First-principles data

Crystal; Symmetry; Theory; Result; experiment
monoclinic Tl2OHBr; P2_1/m, No. 11; r2SCAN+rVV10; "crystal density 7.57 g/cc; decomposition energy ΔEd (compound minus competing phases) 18 meV atom⁻¹; atomization energy per atom 3.17 eV per atom"; -
tetragonal Sn2RhBaSb; I4mm, No. 107; PBEsol; "crystal density 7.66 g/cc; density of states at the Fermi level 0.32 per eV per atom"; -
cubic InRbH4; F-43m, No. 216; r²SCAN; "crystal density 2.75 g/cc; atomization energy per atom 2.17 eV per atom"; -
trigonal Al2Ni3Si4; P-3m1, No. 164; r²SCAN; "crystal density 4.72 g/cc; decomposition energy ΔEd (compound minus competing phases) -4 meV atom⁻¹; atomization energy per atom 4.92 eV per atom; density of states at the Fermi level 0.21 per eV per atom"; -
monoclinic ZnIO4H; Cc, No. 9; r2SCAN+rVV10; "crystal density 4.44 g/cc; decomposition energy ΔEd (compound minus competing phases) 56 meV atom⁻¹; atomization energy per atom 3.26 eV per atom"; -
tetragonal PbTlRh4Mg2; P4/mmm, No. 123; r²SCAN; "crystal density 11.16 g/cc; decomposition energy ΔEd (compound minus competing phases) -4 meV atom⁻¹; atomization energy per atom 4.11 eV per atom; density of states at the Fermi level 0.18 per eV per atom"; -
hexagonal Rh3LaB2; P6/mmm, No. 191; r2SCAN+rVV10; "crystal density 9.60 g/cc; decomposition energy ΔEd (compound minus competing phases) 9 meV atom⁻¹; atomization energy per atom 6.44 eV per atom; density of states at the Fermi level 0.48 per eV per atom"; -
CuPtAsS2; Cmc21; r²SCAN; "crystal density 7.55 g/cc; decomposition energy ΔEd (compound minus competing phases) -46 meV atom⁻¹; atomization energy per atom 4.15 eV per atom"; CuPtAsS2 (daomanite, Ama2): density = 7.57 g/cm³
AgSiAs; R3m; r²SCAN; "crystal density 5.07 g/cc; decomposition energy ΔEd (compound minus competing phases) 138 meV atom⁻¹; atomization energy per atom 3.41 eV per atom"; -
cubic BeRh3Pa; Pm-3m, No. 221; r²SCAN; "crystal density 12.11 g/cc; atomization energy per atom 6.06 eV per atom; density of states at the Fermi level 0.168 per eV per atom"; -
tetragonal PtSO4; P4_2/m, No. 84; r²SCAN; "crystal density 5.87 g/cc; decomposition energy ΔEd (compound minus competing phases) -32 meV atom⁻¹; atomization energy per atom 4.32 eV per atom"; -
cubic TaTlO3; Pm-3m, No. 221; r2SCAN+rVV10; "crystal density 10.97 g/cc; decomposition energy ΔEd (compound minus competing phases) 75 meV atom⁻¹; atomization energy per atom 6.29 eV per atom"; -
LiMo2Al5; P4/mmm; r²SCAN; "crystal density 4.75 g/cc; decomposition energy ΔEd (compound minus competing phases) 45 meV atom⁻¹; atomization energy per atom 4.13 eV per atom; density of states at the Fermi level 0.09 per eV per atom"; -
Y2CuAl; Fm-3m; r²SCAN; "crystal density 4.91 g/cc; decomposition energy ΔEd (compound minus competing phases) 60 meV atom⁻¹; atomization energy per atom 4.24 eV per atom; density of states at the Fermi level 0.64 per eV per atom"; -
orthorhombic Mo2BiKO8; I222, No. 23; r²SCAN; "crystal density 4.83 g/cc; atomization energy per atom 5.15 eV per atom"; -
SbAsSe3; R3m; r²SCAN; "crystal density 5.52 g/cc; decomposition energy ΔEd (compound minus competing phases) 58 meV atom⁻¹; atomization energy per atom 2.76 eV per atom"; -
TcIrAl2; Fm-3m; r²SCAN; "crystal density 10.51 g/cc; decomposition energy ΔEd (compound minus competing phases) 81 meV atom⁻¹; atomization energy per atom 5.84 eV per atom; density of states at the Fermi level 0.80 per eV per atom"; -
double perovskite Ba2ScTaO6; Fm-3m; r²SCAN; "crystal density 7.09 g/cc; decomposition energy ΔEd (compound minus competing phases) -103 meV atom⁻¹; atomization energy per atom 6.81 eV per atom"; -
monoclinic Na2N3Cl; C2/m, No. 12; r²SCAN; "crystal density 1.99 g/cc; atomization energy per atom 3.74 eV per atom"; -
rhombohedral ordered In0.5Ga0.5Te; R3m, No. 160; r²SCAN; "crystal density 5.27 g/cc; decomposition energy ΔEd (compound minus competing phases) 25 meV atom⁻¹; atomization energy per atom 2.88 eV per atom"; -
TlBiMo2O8; I222; r²SCAN; "crystal density 6.05 g/cc; atomization energy per atom 5.06 eV per atom"; -
tetragonal In2LiSb; P4/mmm, No. 123; r²SCAN; "crystal density 6.19 g/cc; decomposition energy ΔEd (compound minus competing phases) 139 meV atom⁻¹; atomization energy per atom 2.42 eV per atom; density of states at the Fermi level 0.42 per eV per atom"; -
trigonal Cu2Li3Si; P-3m1, No. 164; r2SCAN+rVV10; "crystal density 3.86 g/cc; decomposition energy ΔEd (compound minus competing phases) 52 meV atom⁻¹; atomization energy per atom 3.14 eV per atom; density of states at the Fermi level 0.26 per eV per atom"; -
orthorhombic InOCl; Pmmn, No. 59; vdW-DF3-opt2; "crystal density 4.70 g/cc; decomposition energy ΔEd (compound minus competing phases) -4 meV atom⁻¹"; density = 4.64 g/cm³